First-principles data

crystal, space group, system, functional, volume [Å^3/atom]
SnPtS4, "Imma, #74", -, DFT (LDA), 21
IrAsTe, "Pmn21, #31", (100) in-plane biaxial strain of -2%, DFT (PBEsol), 20